DFT results

first intermediate in the aqueous cleavage of the Si-N bond of Si(NH2)3-NH2 (a cluster model of silicon nitride) by water (helped by ethylenediamine), 3 further explicit waters, etchant at 1 mol/L, associative path; at this point: adduct by B3LYP-D4/C-PCM -> distance between the central Si and the leaving N 1.878 Å, d(Si–O) of the new bond 1.833 Å, angle subtended at the central atom by the added group and the leaving group 174 deg
amorphous InGaZnO4, O atom (bonded to 3 In; 1.56 Å from the defect) at an O vacancy holding two H (charge +2; as one H on metal and a hydroxyl; the missing O was bonded to 1 In, 1 Ga and 1 Zn; nearest metals Zn at 1.9 Å, Ga at 2.0 Å, In at 2.5 Å, Ga at 2.7 Å and Ga at 3.1 Å) by HSE06 on r²SCAN geometries (remark: such values missed their lab check; a learned potential made the glass; the sign means little, as η is near 1) -> NQCC C_Q for ¹⁷O 1.70 MHz
native-oxide model for ruthenium consisting of a disordered RuO2 layer on Ru(0001) with 3.8 OH per square nanometre, reaction [C4H12NSi]* + Ru(tmm)(CO)3 → [C4H12NSi]Ru(tmm)(CO)2* + CO (Ru(tmm)(CO)3 = tricarbonyl(trimethylenemethane)ruthenium) at a full inhibitor layer of bis(dimethylamino)dimethylsilane (bound by SiMe2(NMe2)2 + H* → SiC4H12N* + C2H7N; 1.9 per nm²), less one molecule per cell,, 1.57 nm² periodic slab model by optB88-vdW//r²SCAN+rVV10 (remark: not checked against measurements; its electronic state is in doubt; one patch of a glass that a learned potential made; the separated products may be too high) -> reaction energy to the fully separated products, referenced to the separated reactants 0.94 eV
P substituting for Mo at the (211) twin boundary in C11b MoSi2, most stable site, solute coverage of 1 atom per 0.85 nm² by r2SCAN -> d_min(P-Si) at the P solute 2.25 Å, d_min(P-Mo) at the P solute 2.77 Å, Bader charge of solute P -1.18 e, Voronoi volume VV of solute P 15.4 Å^3
aqueous half-reaction [Pd(OH)2(H2O)4]²⁺ + 2 H⁺ + 2 e⁻ ⇌ [Pd(H2O)4]²⁺ + 2 H2O by PBE0-D3(BJ)/SMD//B3LYP-D4 with no outer waters (remark: the same calculation in ωB97M-V/SMD missed its lab check; the method's mean absolute error on like measurements is 0.38 V) -> standard redox potential (vs. SHE) 1.81 V
the gas-phase dissociation GaBr3 → GaBr2 + Br by ωB97M-V//ωB97X-D3(BJ) (remark: not checked against measurements) -> bond cleavage energy at 0 K 3.39 eV
otherwise H-passivated Si(110) surface, reaction Si2H6(g) → Si2H5* + H* (dissociative adsorption) at two bonded surface atoms (bare Si and bare Si), 1.25 nm² simulation cell by r²SCAN+rVV10 (remark: not checked against measurements) -> energy of adsorption before reaction, with negative values for bound states -0.51 eV, reaction energy relative to the separated reactants -2.43 eV
Mo(110) with half a monolayer of O adsorbed at three-fold hollows in a (2×1) pattern, Si atom (bonded to 2 H, and to 3 Mo of the surface) of intact adsorbed Si2H6, θ = 0.89 nm⁻² by PBEsol ΔSCF on r²SCAN+rVV10 geometries (remark: its lab check passed, but had no case like this; partly dissociated, with a bond stretched by over 18%) -> EB(Si 2p3/2) (EF = 0, calibrated to one experimental line) 99.49 eV
a-GeO2, reaction Ge-O + H2O → Ge-OH + H-O of one molecule with one Ge-O bond, single typical site: bond length 1.75 Å, Ge under attack with 4 O neighbors, departing O with 2 Ge neighbors and a bond angle of 132° by r²SCAN+rVV10 (remark: a learned potential made the glass; the attacked bond doesn't fully break) -> change in zero-point energy from the isolated gas molecule and empty glass to the transition state -0.01 eV, change in zero-point energy on reaction (from the free molecule and the empty glass) 0.11 eV
scission of surface-bound CCHCHC into surface-bound CHCHC and a carbon adatom on Ir(211) by harmonic transition-state theory on rev-vdW-DF2 (remark: this method missed its lab check on barriers; a much lower path may exist) -> lg(k_fwd/s⁻¹) at 200 °C 1.0, lg(k_fwd/s⁻¹) at 300 °C 3.1, lg(k_fwd/s⁻¹) at 400 °C 4.6, log10 of the reverse reaction rate per site in s⁻¹ at unit coverages and 300 °C -0.3
ZnEt2 adsorbed on fluorinated monoclinic HfO2(-111), with 18.3 F per nm², coverage 0.76 × 10¹⁴ cm⁻², molecular state by r²SCAN+rVV10 (remark: the surface is metastable, as it has a lower form; a bond of the surface opens) -> shortest bond from adsorbate H to surface Hf 2.31 Å, largest change in Zn–C bond distance upon adsorption 0.027 Å, largest change in C–H bond distance upon adsorption 0.012 Å
gas-phase dissociation SnMeBr → SnMe + Br by PBE0-D3(BJ)//ωB97X-D3(BJ) (remark: not checked against measurements) -> bond cleavage energy at 0 K 3.47 eV
gaseous W(CO)(PH3), name: carbonyl(phosphine)tungsten by B2GP-PLYP-D3(BJ)//ωB97X-D3(BJ) (remark: not checked against measurements) -> vertical ionization energy 6.80 eV, adiabatic ionisation energy 6.47 eV, E(neutral) − E(anion) with both at the neutral equilibrium geometry 1.19 eV, adiabatic electron affinity (EA_a) 1.27 eV, anion VDE 1.32 eV
Co_6 cluster on a 1T-HfS2 monolayer, lowest-energy isomer identified, without surface reaction by HSE06+D3(BJ)//r²SCAN+rVV10 (remark: the same calculation in r2SCAN+rVV10 missed its lab check; a larger cell may hold a lower, longer shape; rests on an intact structure that is metastable against reacting with the surface) -> −E_form per atom of the adsorbed cluster, relative to isolated adatoms (positive = stable) -0.15 eV, Eb/n relative to isolated gas-phase atoms (positive = bound) 2.44 eV, splitting energy into 4-atom + 2-atom adsorbed clusters 0.19 eV
polar Pca2₁ ZrO2 with cation-site fractions of 12.5% Al and 12.5% Nb, zero pressure, one Zr24Al4Nb4O64 SQS by PBEsol (remark: not checked against measurements; uncertain, as one strain is very soft) -> Hill average of the bulk modulus, KH 155 GPa, shear modulus G (VRH) 77 GPa
Ti-doped Σ5 (001) twist grain boundary of fcc Rh, solute in place of Rh, solute density per area 2.77 nm⁻² by r2SCAN (remark: the solute changed the boundary's structure) -> nearest-neighbor Ti-Rh distance (shortest) 2.60 Å, q_Bader(Ti solute) 1.57 e, expansion normal to the boundary relative to the clean boundary 0.01 Å